First-principles data

- Bi1 Na1 O6 Sn2 (R3, #146): DFT-PBEsol (remark: without LO-TO splitting) highest optical phonon frequency at Γ 699 1/cm